Computed values

Within MS2, PdPtGe2 (space group Pmc2_1) (1/1 superlattice) (remark: doubtful: it includes the strain energy of another functional's geometry) is found to have a formation enthalpy of -0.50 eV per atom.

Within DFT-PBE, Na6ZnAlSn (space group Cm) (1/1 superlattice) is found to have a formation enthalpy of -0.03 eV per atom.

TaVC2 (space group P-6m2) was studied in DFT-r2SCAN (remark: doubtful: it includes the strain energy of another functional's geometry), where its formation enthalpy equals -0.22 eV per atom.

Within MACE-MPA-0 (machine-learned potential), WMoCo3Ni3 (space group P3m1) (2/2 superlattice) is found to have a formation enthalpy of -0.07 eV per atom.

GaInNAs (space group P3m1) was studied in PET-OMat-S (machine-learned potential), where its formation enthalpy equals 0.18 eV per atom.

Within DFT-PBEsol, ordered Hf0.5Ti0.5Ge (space group Pmma) is found to have a formation enthalpy of -0.52 eV per atom.

Within DFT-PBE, K2PtC2 (space group P-3m1) (remark: doubtful: it includes the strain energy of another functional's geometry) is found to have a formation enthalpy of -0.14 eV per atom.

ordered PbGe0.5Sn0.5 (space group P3m1) was studied in rSCAN (remark: doubtful: it includes the strain energy of another functional's geometry), where its formation enthalpy equals 0.20 eV per atom.

Within DFT-PBEsol, ZrSnHf2O8 (space group Cmmm) (1/1 superlattice) (remark: doubtful: it includes the strain energy of another functional's geometry) is found to have a formation enthalpy of -3.04 eV per atom.

Within DFT-PBEsol, cubic antiperovskite Li3OCl is found to have a formation enthalpy of -1.87 eV per atom.

Within DFT-r2SCAN, ordered NbMo1.5W1.5 (space group R-3m) (2/2 superlattice) is found to have a formation enthalpy of -0.07 eV per atom.

TiTaNbC3 (space group P3m1) was studied in DFT-PBEsol, where its formation enthalpy equals -0.78 eV per atom.